AlCrO3 (space group R-3) was studied in r2SCAN+U, where its calculated band gap equals 3.8 eV. Within HSE06, BaSr2GaO4F (space group I4/mcm) is found to have a calculated band gap of 5.7 eV.